Computed values

Calculations on Hf₄C₂AsS in P-6m2, no. 187 with PET-OMat-S (machine-learned potential) yield a V/N of 15 Å3/atom. With PET-OMat-S+D3(BJ) (machine-learned potential), we obtain for C₁₀H₁₀Cl₂CdN₆O₂ in P-1, no. 2 a V/N of 11 Å3/atom. Calculations on BeMnSe2 in I-42d with DFT-LDA yield a V/N of 19 Å3/atom. With MACE-MPA-0 (machine-learned potential), we obtain for ordered Ti₁.₅Hf₁.₅C₂ in P3m1, no. 156 a V/N of 14 Å3/atom.